ωB97X-D3(BJ) predicts that the product-side complex on the gas-phase ligand-exchange pathway from BHBr2 + AlH3 to BH2Br + AlH2Br (singlet) has a distance between the Al and Br atoms that become bonded in the reaction of 2.24 Å and a Mayer bond order of the new Al–Br bond made by the reaction of 1.19.
ωB97X-D3(BJ) predicts that the reactant complex of the gas-phase ligand exchange TaHBr4 + AlH3 → TaH2Br3 + AlH2Br (singlet) has a distance between the Al and Br atoms that become bonded in the reaction of 3.40 Å and a Mayer bond order of the new Al–Br bond made by the reaction of 0.00.